Simulation summary

Compound & Case & Method & Remark & Electric quadrupole coupling constant C_Q of the O-17 nucleus [MHz] \\
\hline
a-InGaZnO (In:Ga:Zn = 3:1:1) & O atom (bonded to 3 In and 1 Zn; 3.04 Å from the defect) at an O vacancy (charge 0; the missing O was bonded to 2 In and 1 Zn; nearest metals In at 1.3 Å, In at 2.2 Å, Zn at 2.8 Å, Ga at 3.2 Å and In at 3.5 Å) & HSE06 on r²SCAN geometries & such values missed their lab check; a learned potential made the glass; includes a lasting rearrangement of the glass & -2.53 \\
amorphous In-Ga-Zn oxide (In:Ga:Zn = 3:1:2) & O atom (bonded to 2 In and 1 Ga; 3.82 Å from the defect) at interstitial H (charge -1; as a hydroxyl; nearest metals Zn at 2.3 Å, Zn at 2.5 Å, In at 2.6 Å, In at 2.6 Å and In at 2.9 Å) & HSE06 on r²SCAN geometries & such values missed their lab check; a learned potential made the glass; it may ionize in a larger cell; metals trap two of the electrons, and in HSE06 such forms are almost never as stable as charge +1; the sign means little, as η is near 1 & 5.46 \\